First-principles data

compound	symmetry	case	theory	remark	result
rhombohedral WAl₂C₂O	#160	-	r²SCAN, for the best-conducting or the mean polarisation	above a zero of ε1 at 0.39 eV that is too damped to count	first plasmon energy Ep (best-conducting or mean polarisation) 7.68 eV
cubic LiPd₂As	#225	-	DFT-PBEsol	-	net magnetic moment μ 0.00 Bohr magnetons per atom
monoclinic TaON (tantalum oxynitride)	#14	temperature: 300	Boltzmann equation in PET-MAD, on a structure that the potential relaxed and DFT didn't	-	mean lattice thermal conductivity κL at 300 K (BTE, machine learning potential) 21.11 W m⁻¹ K⁻¹; lattice thermal conductivity along the most conductive direction at 300 K from the Boltzmann transport equation with a machine-learned potential 22.10 W m⁻¹ K⁻¹; min. principal κL (300 K, BTE, MLIP) 19.82 W m⁻¹ K⁻¹; MLIP-based Boltzmann-transport lattice thermal conductivity anisotropy (highest/lowest direction) at 300 K 1.11; isotropic average of κl at 300 K in the absence of isotopic disorder (MLFF-based Boltzmann transport calculation) 21.12 W m⁻¹ K⁻¹; average fractional linewidth Γ/ω at T = 300 K from the phonon BTE with an ML potential 0.95 %
orthorhombic CaSc₂O₃	#71	-	DFT-r2SCAN	-	modulus of rigidity 107 GPa; modulus of elasticity 263 GPa
monoclinic CaCrP₂O₇	#9	-	r²SCAN+U	-	modulus of rigidity 46 GPa; modulus of elasticity 119 GPa
MgBe3Ge4S8Cl8	Cc	-	DFT-r2SCAN	-	atomic volume 24.9 Å³ per atom
triclinic Rb₄LiSn₈TeI₃Cl₁₆	#1	-	r²SCAN, on the structure from HSEsol, of the electrons alone, at long wavelengths	-	index of refraction computed with r²SCAN 2.013; r2SCAN birefringence 0.468
orthorhombic Ga₃GeSbAs₂	#44	-	r²SCAN+rVV10	-	heat of formation -0.28 eV/atom
rhombohedral CuRhO₂	#166	-	r²SCAN+U	-	heat of formation -0.65 eV/atom
triclinic ZnHf₂Zr₃Ta₂O₁₆	#2	-	DFT-r2SCAN	-	atomic volume 10.9 Å³ per atom
tetragonal ZrGeO₄ (zirconium germanate)	#141	temperature: 300	Boltzmann equation in PET-MAD, on a structure that the potential relaxed and DFT didn't	-	mean lattice thermal conductivity κL at 300 K (BTE, machine learning potential) 16.08 W m⁻¹ K⁻¹; lattice thermal conductivity along the most conductive direction at 300 K from the Boltzmann transport equation with a machine-learned potential 19.64 W m⁻¹ K⁻¹; min. principal κL (300 K, BTE, MLIP) 14.30 W m⁻¹ K⁻¹; MLIP-based Boltzmann-transport lattice thermal conductivity anisotropy (highest/lowest direction) at 300 K 1.37; isotropic average of κl at 300 K in the absence of isotopic disorder (MLFF-based Boltzmann transport calculation) 16.40 W m⁻¹ K⁻¹; average fractional linewidth Γ/ω at T = 300 K from the phonon BTE with an ML potential 1.18 %
tetragonal Ag₂MgSiTe₄	#121	temperature: 300	Boltzmann equation in r²SCAN	-	lattice thermal conductivity (κxx + κyy + κzz)/3 at 300 K (r2SCAN, BTE) 1.16 W m⁻¹ K⁻¹; r2SCAN BTE phonon thermal conductivity κph in the direction of poorest heat conduction at 300 K 0.91 W m⁻¹ K⁻¹; κL anisotropy (max/min) at 300 K from the r²SCAN phonon BTE 1.41; mode-averaged phonon linewidth normalized by frequency at 300 K with the r2SCAN meta-GGA 3.9 %; relative coherence contribution to the lattice thermal conductivity at 300 K (BTE, r2SCAN) 7.94 %
rhombohedral Sc₂HfB₄O	#166	-	DFT-r2SCAN	-	heat of formation -1.57 eV/atom
trigonal CsAgIn₂Te₄	#152	-	Boltzmann equation in r²SCAN+rVV10	-	relative coherence contribution to the lattice thermal conductivity at 300 K (BTE, r2SCAN) 19.39 %; κL anisotropy (max/min) at 300 K from the r²SCAN phonon BTE 1.10; r2SCAN BTE phonon thermal conductivity κph in the direction of poorest heat conduction at 300 K 0.57 W m⁻¹ K⁻¹; average relative linewidth ⟨Γ/ω⟩ at 300 K from the r2SCAN phonon Boltzmann equation 3.80 %; average κ_lat (r2SCAN+vdW, 300 K) 0.61 W m⁻¹ K⁻¹
monoclinic NaAgIn₂Se₄	#10	-	r²SCAN+rVV10	-	bulk modulus B0 55 GPa
ScNbSe2	P-6m2	-	DFT-r2SCAN	-	calculated electronic band gap 0.00 eV
orthorhombic PbPtO₄	#62	temperature: 300	Boltzmann equation in PET-MAD, on a structure that the potential relaxed and DFT didn't	-	mean lattice thermal conductivity κL at 300 K (BTE, machine learning potential) 16.24 W m⁻¹ K⁻¹; lattice thermal conductivity along the most conductive direction at 300 K from the Boltzmann transport equation with a machine-learned potential 34.98 W m⁻¹ K⁻¹; min. principal κL (300 K, BTE, MLIP) 4.37 W m⁻¹ K⁻¹; MLIP-based Boltzmann-transport lattice thermal conductivity anisotropy (highest/lowest direction) at 300 K 8.01; isotropic average of κl at 300 K in the absence of isotopic disorder (MLFF-based Boltzmann transport calculation) 16.36 W m⁻¹ K⁻¹; average fractional linewidth Γ/ω at T = 300 K from the phonon BTE with an ML potential 0.80 %
rock-salt TiC	Fm-3m	spin-orbit: if heavy	isotropic Eliashberg theory in r²SCAN	-	Tc (iso. Eliashberg, r2SCAN, incl. any SOC correction) 0.0 K
orthorhombic Cs₂NaInBi₂	#72	-	r²SCAN+rVV10	-	mass per unit volume 5.61 g/cm³; E_compound − E_competing phases -45 meV/atom; atomization energy per atom 2.30 eV/atom
cubic Ag₃Sn₂Si₃P₆	#217	(211) surface	DFT-r2SCAN	may be polar	γ_surf 0.90 J m-2
tetragonal Sc₂Hf₄C₇	#139	-	PBEsol with the coupling to phonons	-	Sommerfeld coefficient 9.15 mJ/(mol K²)
tetragonal ReAlSi	#107	-	DFT-r2SCAN	-	atomic volume 13.5 Å³ per atom
MgZnGeO4	Imma	-	DFT-HSE06	-	calculated minimum vertical gap between the valence and conduction bands 4.05 eV; calculated E_gap with SO coupling 4.05 eV; mass per unit volume 5.27 g/cm³; E_compound − E_competing phases 43 meV/atom
trigonal ZnBe₅Te₆	#156	-	DFT-r2SCAN	-	atomic volume 23.6 Å³ per atom